First-principles data

When the aqueous cleavage of the Si-O bond of SiF3-OSi(OH)3 (a cluster model of SiO2) by water (helped by H2SO4) (3 further explicit waters, etchant at 1 mol/L, its parts already together, associative path) is calculated with PBE0-D3(BJ)/SMD//B3LYP-D4 (remark: this method missed its lab check), the ΔG(separated reactants → product complex) at 25 °C is 32.8 kJ/mol.
When [NbOF$_{3}$(H$_{2}$O)$_{2}$] = [NbOF$_{3}$(OH)(H$_{2}$O)]⁻ + H⁺ in aqueous solution is calculated with DLPNO-CCSD(T)/CBS//B3LYP-D4 plus ωB97M-V/SMD solvation with no outer waters and a literature proton hydration energy (remark: the same calculation in ωB97M-V/SMD missed its lab check; the method's mean absolute error on like measurements is 4.4 log units), the pKa value at 25 °C is 1.9.